First-principles data

With LDA, we obtain for a neutral interstitial B atom (Bᵢ) in LaAu (Cmcm, #63) (biaxially strained by -0.5% in the (001) plane, cell of 24 atoms) a DOS near E_F (about ±0.4 eV) of 0.832 states/eV per atom.